With HSE06 ΔSCF on r2SCAN+rVV10 geometries, we obtain for a C atom (bonded to H, C and 2 Co) of intact adsorbed dicobalt hexacarbonyl tert-butylacetylene on unpassivated germanium (100) in the p(2×2) tilted-dimer structure (coverage 0.78 per nm²) (remark: not checked against measurements; partly dissociated, with a bond stretched by over 18%; less sure, as electrons probably drifted into a level that the hole pulls down) a core-level C 1s binding-energy shift (relative to C bonded to H, C and 2 Co in gaseous CCTBA) of -1.43 eV. Calculations on Ru(EtCp)2 adsorbed on GaN(0001), with OH on three in four of the top Ga atoms and H2O on the rest (coverage 0.95 per nm², intact) with r2SCAN+rVV10 (remark: the slab has an unscreened polarization field; the surface is metastable, as it has a lower form) yield a net atoms-in-molecules (Bader) charge on the adsorbate of 0.01 e and a change in vacuum level on adsorption of -0.14 eV. With r2SCAN with a full core hole, we obtain for an O atom (neighbours Zn at 1.89 Å (which has 4 O), Zn at 1.94 Å (4 O), In at 2.19 Å (6 O), In at 2.21 Å (5 O)) in amorphous InGaZnO4 of low density (5.53 g/cm³) (defect-free, quenched sample 5, 1 eV broadening, energy scale calibrated to ZnO's measured peak) (remark: such values missed their lab check; a learned potential made the glass) an O K-edge onset energy (σ = 0.25 Mb) of 531.73 eV, a center of mass of the O K-edge XAS spectrum between 528 and 548 eV of 538.64 eV, an O K-edge XANES peak energy (peak 1 of 3) of 534.9 eV, an energy position of oxygen K-edge XANES peak 2 of 3 of 537.3 eV and an O K-edge absorption peak energy (3rd of 3 peaks) of 541.2 eV. Calculations on the vapor-phase conversion of CoCl2 and Zn(C2H5)2 into Co(C2H5)Cl and Zn(C2H5)Cl by exchange of ligands with CCSD(T)//ωB97X-D3(BJ) (remark: not checked against measurements) yield a reaction enthalpy ΔH_r (298 K) of 5.6 kJ/mol. Calculations on the N-C pair (NO–CN) in Si2N2O in Cmc21, #36 (charge -1, spin 1/2, about C1 symmetry, nucleus: Si with 4 N at 1.62 to 1.77 Å, 4.38 Å from the atom with the most spin) with r2SCAN on HSE06 geometries (remark: the isotropic part lacks core polarization) yield a Si-29 contact hyperfine constant of -28.1 MHz and an anisotropic HF interaction constant b for ²⁹Si (defined by A∥ = a + 2b) of -2.78 MHz. With DFT (r2SCAN), we obtain for V_O with added N near the a-La2O3/a-SiO2 interface (1.8 Å into the amorphous La2O3 from interface 1) (remark: one site in one model; the defect moves or rebonds away from this site; a lower structure may be missing; not checked against measurements) a dissociation energy for release of a free N atom, E_F at midgap of a-La2O3 of 2.99 eV. With PBE0-D3(BJ) on r2SCAN+rVV10 geometries, we obtain for the reaction Ge-Se + CH3OH → Ge-OCH3 + H-Se of one molecule with one Ge-Se bond in GeSe (amorphous) (at one 2.58 Å bond picked as typical, with the attacked Ge bonded to 2 Se and 1 Ge, and the leaving Se to 3 Ge at angles of 92° and 93° to the bond) (remark: not checked against measurements; a learned potential made the glass; includes a lasting rearrangement of the glass) an energy of the molecular precursor state relative to the gas-phase molecule plus the empty glass of 0.00 eV. Calculations on an O atom (of a hydroxyl; neighbours In at 2.22 Å (which has 5 O), In at 2.26 Å (5 O), In at 2.27 Å (6 O); H at 1.002 Å; 1.0 Å from the defect) at interstitial H (charge +1; as a hydroxyl; nearest metals In at 2.5 Å, In at 2.6 Å, In at 2.7 Å, In at 2.8 Å and Zn at 2.9 Å) in indium zinc oxide (amorphous, 5 In per 1 Zn) (1 eV broadening, energy scale calibrated to ZnO's measured peak) with r2SCAN with half a core hole (remark: not checked against measurements; a learned potential made the glass) yield a cross section at the 1st of 4 maxima in the O K-edge NEXAFS spectrum of 0.71 Mb, an oxygen K-edge photoabsorption cross section at peak 2 of 4 of 1.08 Mb, a photoabsorption cross-section σ at the 3rd of 4 O K-edge peaks of 1.30 Mb and an O K-edge XAS intensity at the top of peak 4 of 4 (as a cross section) of 0.43 Mb. Calculations on a substitutional K impurity at the Ga site (KGa) in α-Ga2O3 in R-3c, #167 with r2SCAN with HSE06 band edges + a polaron self-interaction correction (remark: such peaks were too low in GaN) yield a PL band maximum ħω_max for radiative capture of a CBM electron in charge state -1 of 0.87 eV. With DFT (PBEsol), we obtain for the band of the O-H stretch of hydrogen-bonded OH bonded to two Al (the lower in wavenumber of 2 such; one mode per cell) on a-Al2O3 with 7.2 surface OH sites per nm² (1.1 nm² cell) (remark: one small patch, and a learned potential made the glass) an average bond length for the stretching mode of 1.004 angstrom. With DFT (r2SCAN), we obtain for an O atom (bonded to 3 In; 1.86 Å from the defect) at interstitial H (charge +1; as a hydroxyl; nearest metals Ga at 2.5 Å, In at 2.7 Å, In at 2.8 Å, Ga at 3.1 Å and In at 3.1 Å) in indium gallium oxide (amorphous, 2 In per 1 Ga) (remark: not checked against measurements; a learned potential made the glass; includes a lasting rearrangement of the glass; without the cell's charged background, about 0.2 eV higher per unit of positive charge; with the core hole its sign may differ) a ΔE_B(O 1s, initial state) with respect to the pristine-film O average of 0.01 eV and a change in the atom's initial-state O 1s binding energy on introducing the defect of 0.25 eV. Calculations on an O atom (bonded to 4 Zn at 1.87 to 2.16 Å) in gallium zinc oxide (amorphous, 1 Ga per 2 Zn) (defect-free, quenched sample 4) with LAK on r2SCAN geometries (remark: such values missed their lab check; a learned potential made the glass) yield a ¹⁷O quadrupolar coupling constant C_Q of 1.85 MHz. With r2SCAN+rVV10, we obtain for the band of the antisymmetric deformation of CH3 bonded to Al (mixed with the antisymmetric deformation of CH3 bonded to Si; 2 modes per cell) at the reacting site after the step SiMe3* → SiMe2* + Me* (earlier: SiMe3(NMe2) dissociates at its bond to NMe2) on bare aluminum (111) substrate (1.1 nm² cell) (remark: such values missed their lab check in r2SCAN+rVV10; the product may have lower forms) a mean harmonic wavenumber weighted by IR intensity of 1430 cm⁻¹ and a harmonic wavenumber after deuteration (H → D) of 1035 cm⁻¹. Calculations on K impurity in NbAl3 in I4/mmm, #139 (rich limits set by the pure elements or spontaneous vacancies, ignoring other compounds) with PBEsol on r2SCAN geometries (remark: the same calculation in r2SCAN missed its lab check; this route is in doubt) yield an equilibrium E_a for Al-vacancy-assisted diffusion from the ground-state site, Nb-rich of 3.26 eV and a Q (V_Al mechanism, equilibrium, Al-rich, from the most stable site) of 5.55 eV. With r2SCAN+rVV10 on rev-vdW-DF2 geometries, we obtain for an ordered monolayer of the thiol C4H10S (R-SH → RS* + H*, R = butyl, H* on a surface anion) on rutile GeO2, clean (110) surface (4.2 molecules per nm², 3 per cell) (remark: not checked against measurements; sensitive to the slab's thickness; not every molecule is bonded to the surface; protons moved, so the layer isn't quite the equation's product) a ΔE_rxn per molecule (vs uncoated surface + gas, negative if favourable) of -1.48 eV. Calculations on the reaction Ru(EtCp)2* → Ru(EtCp)* + (EtCp)* on Ru(10-15) precovered with 5.9 NH per nm² (1.69 nm² cell) with harmonic transition-state theory on optB88-vdW//rev-vdW-DF2 (remark: the same calculation in rev-vdW-DF2 missed its lab check on clean surfaces' barriers; the barrier may be too high, as the path starts above the reactants' lowest state; the layer rearranges into a higher form than its reference, and a lower one may exist; the search may have missed a lower arrangement of the layer; may be too fast, as any rise to the separated fragments isn't counted) yield a log10 of the probability of reaction per impinging gas molecule at 300 °C, provided the layer does not block it of 0.0. Calculations on Cl migration by the interstitial mechanism in cubic BAs in F-43m (path: the lowest for long-range travel, charge -1) with DFT (r2SCAN) (remark: not checked against measurements) yield a lowest principal value of the migration dipole tensor, P_saddle − ⟨P_ground⟩ with the ground state averaged over its orientations (positive when it dilates the lattice) of -13.0 eV, a middle principal value of the elastic dipole difference between the transition state and the orientational average of the ground state, positive for expansion of 4.6 eV and a highest principal value of the activation elastic dipole tensor (saddle point minus orientation-averaged ground state, positive for expansion) of 5.4 eV. With rev-vdW-DF2, we obtain for the band of the antisymmetric Mo-F stretch of F bonded to Mo (the lower in wavenumber of 2 such; one mode per cell) at the reacting site after the step MoF6 → MoF5* + F* on bare iridium (111) substrate (1.0 nm² cell) (remark: not checked against measurements; the product may have lower forms) an IR intensity per cell with the field normal to the surface of 0.1 km/mol. Calculations on vacancy-assisted La migration in NbC in Fm-3m, #225 (on Nb's site, paired with a vacancy of Nb) with PBEsol on r2SCAN geometries (remark: the same calculation in r2SCAN missed its lab check; the ideal crystal is unstable in this method; may not be converged with the cell's size; an upper bound) yield an extrinsic diffusion activation energy (fixed vacancy concentration) of 3.63 eV. With r2SCAN+rVV10 with HSE06 band edges, we obtain for W in an interstitial position (W_{i}) in Bi3SbTe6 in R-3m, #166 (an ordered alloy) (remark: a lower state may be missing; spin-orbit coupling matters here, and is left out; less sure for a partly filled d or f shell; a charge may not be stable; this method missed its lab check) a triple donor level (+2/+3) above E_v of 0.34 eV, a triple donor level (+2/+3) below E_c of 0.36 eV, a double donor level (+1/+2) above E_v of 0.55 eV, a double donor level (+1/+2) below E_c of 0.15 eV, a donor level (0/+1) above E_v of 0.62 eV and a donor ionization energy (0/+1) of 0.08 eV. Calculations on SiHI2 adsorbed on the Si-terminated Mo3Si(110) surface pre-covered by 8.9 Cl nm⁻² (1.35 nm² cell) with RPBE//rev-vdW-DF2 (remark: the same calculation in rev-vdW-DF2 missed its lab check on clean surfaces; the surface itself rearranges; an adsorbed state may be short-lived) yield a change in adsorption energy relative to the clean surface (positive = weaker binding) of 2.53 eV. Calculations on MoSi2 in I4/mmm, #139 (0.2 at.% excess Si) with PBEsol + transition-state theory with r2SCAN vibrations (remark: the same calculation in r2SCAN missed its lab check on diffusion in compounds; a lower path may exist; may not be converged with the cell's size) yield an E_a of Mo net-transport diffusivity (not tracer) at 300 °C, ∥ c of 6.43 eV, a log₁₀ of the c-axis Mo diffusivity for net mass transport (not the tracer diffusivity) in cm²/s at 100 °C of -89.2, a log₁₀ of the c-axis Mo diffusivity for net mass transport (not the tracer diffusivity) in cm²/s at 300 °C of -58.8 and a log₁₀ of the c-axis Mo diffusivity for net mass transport (not the tracer diffusivity) in cm²/s at 400 °C of -50.4. Calculations on N_O near the a-Al2O3/a-In3GaZn2O8 interface (0.1 Å into the amorphous In3GaZn2O8 from interface 1, at a site bonded to 1 Al + 1 Ga + 1 In) with hybrid DFT (HSE06) (remark: one site in one model; includes a wider rearrangement of the stack; not converged with the cell's size; an unsure charge correction; its depth differs with its charge; this method missed its lab check; includes rebonding) yield a ΔQ between the relaxed geometries of charge states +5 and +4 of 10.2 amu^½ Å. With hybrid DFT (HSE06), we obtain for Be on C's site next to O on C's site in C in Fd-3m (net spin 1 μB at charge +1 and 0 μB at charge 0) (remark: from an extrapolated curve; such barriers missed their lab check, and real ones can be far lower) a classical activation energy for hole capture at charge 0, from the CC diagram of 0.01 eV.